Sr2Fe2OSe2F2 (I4/mmm), at 4 GPa | PBEsol+SOC | electronic DOS in a window of about ±0.2 eV centered on the Fermi energy: 0.490 states/eV per atom | largest local spin magnetic moment μ_spin: 3.337 Bohr magnetons | maximum absolute local orbital moment: 0.055 Bohr magnetons
Ga3AlP2Sb2 (R3m), on the lattice of Ga3AlP2As2 | PBEsol | electronic DOS in a window of about ±0.2 eV centered on the Fermi energy: 0.079 states/eV per atom
monoclinic W₂VN₃ (Cm) | r²SCAN | electronic DOS in a window of about ±0.2 eV centered on the Fermi energy: 0.518 states/eV per atom | direction-averaged Drude plasma frequency: 6.303 eV | directionally averaged resistivity–mean free path product: 6.694 10⁻¹⁶ Ω m²
tetragonal SnAg₂SrSi (I4mm), keeping the SrMg₂SnSi lattice | HSE06 (remark: doubtful) | electronic DOS in a window of about ±0.2 eV centered on the Fermi energy: 0.313 states/eV per atom
orthorhombic MgAgPdPt (Pmmm) | SCAN | electronic DOS in a window of about ±0.2 eV centered on the Fermi energy: 0.370 states/eV per atom | ⟨v_F⟩: 7.152 10⁵ m/s
cubic GaLi₃ (Fm-3m), biaxially strained by -2.4% in the (110) plane | LDA | electronic DOS in a window of about ±0.2 eV centered on the Fermi energy: 0.371 states/eV per atom | ⟨v_F⟩: 8.369 10⁵ m/s | E(ε) − E(0): 4.696 meV per atom | mean in-plane stress (negative in compression): -2.242 GPa
orthorhombic GaNi₂Cu₂Zr (Imm2), +1% biaxial (001) strain at constant perpendicular cell length | PBEsol | electronic DOS in a window of about ±0.2 eV centered on the Fermi energy: 0.714 states/eV per atom | E(ε) − E(0): 2.938 meV per atom | mean in-plane stress (negative in compression): 3.494 GPa
CuAgHgSnSe2Te2 (C2), +1.6% biaxial strain in the (010) plane, other dimensions held | r²SCAN | electronic DOS in a window of about ±0.2 eV centered on the Fermi energy: 0.087 states/eV per atom | E(ε) − E(0): 4.670 meV per atom | mean in-plane stress (negative in compression): 1.539 GPa
trigonal Ni₃Ag₂Co₃ (P3m1) | LDA | electronic DOS in a window of about ±0.2 eV centered on the Fermi energy: 1.134 states/eV per atom | spin polarization near the Fermi level: -68.67 % | largest local spin magnetic moment μ_spin: 1.682 Bohr magnetons
tetragonal Al₂ZnAgY (I4mm), keeping the YCuZnAl₂ lattice | r²SCAN | electronic DOS in a window of about ±0.2 eV centered on the Fermi energy: 0.343 states/eV per atom
monoclinic RuMo₃ (P2/m), keeping the Mo₃Ag lattice | AM05 | electronic DOS in a window of about ±0.2 eV centered on the Fermi energy: 1.241 states/eV per atom | ⟨v_F⟩: 3.593 10⁵ m/s
orthorhombic ZnAu₂Ni (Pmmm) | WC | electronic DOS in a window of about ±0.2 eV centered on the Fermi energy: 0.501 states/eV per atom | ⟨v_F⟩: 5.928 10⁵ m/s
MgZr3N (Pmmm), at 4 GPa | LDA | electronic DOS in a window of about ±0.2 eV centered on the Fermi energy: 0.599 states/eV per atom
cubic Ni₂TiMg (Fm-3m) | SCAN | electronic DOS in a window of about ±0.2 eV centered on the Fermi energy: 0.731 states/eV per atom | ⟨v_F⟩: 4.210 10⁵ m/s
tetragonal Au₃Mg₂Ca (P4/mmm) | HSE12 | electronic DOS in a window of about ±0.2 eV centered on the Fermi energy: 0.269 states/eV per atom
L12 SnPt₃, biaxially strained by +0.5% in the (111) plane | SCAN | electronic DOS in a window of about ±0.2 eV centered on the Fermi energy: 0.295 states/eV per atom | ⟨v_F⟩: 3.424 10⁵ m/s | E(ε) − E(0): 0.698 meV per atom | mean in-plane stress (negative in compression): 1.443 GPa
monoclinic GaNb₅ (P2/m) | r²SCAN | electronic DOS in a window of about ±0.2 eV centered on the Fermi energy: 0.845 states/eV per atom
orthorhombic PdZrGeSi (Pmn2₁) | r²SCAN | electronic DOS in a window of about ±0.2 eV centered on the Fermi energy: 0.221 states/eV per atom | arithmetic mean of the Voigt and Reuss shear moduli: 34.67 GPa | Young's modulus (Voigt–Reuss–Hill average): 92.28 GPa | Poisson's ratio (Hill): 0.331 | longitudinal wave speed c_L in a polycrystal: 4.281 km/s | S-wave velocity of the polycrystalline material: 2.152 km/s
orthorhombic In₄Sb₃Se (Pmm2) | PBEsol | electronic DOS in a window of about ±0.2 eV centered on the Fermi energy: 0.455 states/eV per atom | arithmetic mean of the Voigt and Reuss shear moduli: 11.87 GPa | Young's modulus (Voigt–Reuss–Hill average): 33.22 GPa | Poisson's ratio (Hill): 0.400 | longitudinal wave speed c_L in a polycrystal: 3.194 km/s | S-wave velocity of the polycrystalline material: 1.307 km/s
rhombohedral Zn₄AgAu₃ (R-3m), +3.38% [0001]/[11-20] shear strain | r²SCAN | electronic DOS in a window of about ±0.2 eV centered on the Fermi energy: 0.227 states/eV per atom | E(ε) − E(0): 0.849 meV per atom | τ_shear: 0.581 GPa
rhombohedral tantalum diselenide (R-3m), -0.75% [11-20] uniaxial strain | r2SCAN+D3(BJ) | electronic DOS in a window of about ±0.2 eV centered on the Fermi energy: 0.522 states/eV per atom | ⟨v_F⟩: 5.120 10⁵ m/s | E(ε) − E(0): 0.511 meV per atom | uniaxial stress (tension positive): -1.030 GPa
tetragonal PbTaP (P4/nmm) | WC | electronic DOS in a window of about ±0.2 eV centered on the Fermi energy: 0.448 states/eV per atom
tetragonal In₅AuLa (P4/mmm) | r²SCAN | electronic DOS in a window of about ±0.2 eV centered on the Fermi energy: 0.410 states/eV per atom
orthorhombic In₄N₃As (Pmm2) | PBEsol | electronic DOS in a window of about ±0.2 eV centered on the Fermi energy: 0.111 states/eV per atom
Pd2CuIn (I4/mmm) | PBEsol | electronic DOS in a window of about ±0.2 eV centered on the Fermi energy: 0.247 states/eV per atom | ⟨v_F⟩: 10.20 10⁵ m/s | arithmetic mean of the Voigt and Reuss shear moduli: 53.27 GPa | Young's modulus (Voigt–Reuss–Hill average): 144.2 GPa | second-order elastic constant C11: 210.1 GPa | second-order elastic constant C12: 130.8 GPa
orthorhombic LiAuCa (Imm2), keeping the CaAuAg lattice | HSE06 | electronic DOS in a window of about ±0.2 eV centered on the Fermi energy: 0.371 states/eV per atom
SnGe5Pb2 (R3m) | r2SCAN+SOC | electronic DOS in a window of about ±0.2 eV centered on the Fermi energy: 0.297 states/eV per atom
orthorhombic Pb₃SnC₂Ge₂ (Pmm2), biaxially strained by +0.8% in the (001) plane | optB88-vdW | electronic DOS in a window of about ±0.2 eV centered on the Fermi energy: 0.288 states/eV per atom
trigonal Cu₄SSeTe₂ (P3m1), +3% biaxial (10-10) strain at constant perpendicular cell length | PBEsol | electronic DOS in a window of about ±0.2 eV centered on the Fermi energy: 0.757 states/eV per atom | E(ε) − E(0): 18.41 meV per atom | mean in-plane stress (negative in compression): 4.318 GPa
rhombohedral Mo₆Ti (R-3m) | r²SCAN | electronic DOS in a window of about ±0.2 eV centered on the Fermi energy: 0.477 states/eV per atom
trigonal Al₃CuTa₄ (P3m1) | PBEsol | electronic DOS in a window of about ±0.2 eV centered on the Fermi energy: 0.731 states/eV per atom
monoclinic Al₂Ti (P2₁/m), keeping the NiAl₂ lattice | r²SCAN | electronic DOS in a window of about ±0.2 eV centered on the Fermi energy: 0.727 states/eV per atom | direction-averaged Drude plasma frequency: 4.468 eV | directionally averaged resistivity–mean free path product: 10.07 10⁻¹⁶ Ω m²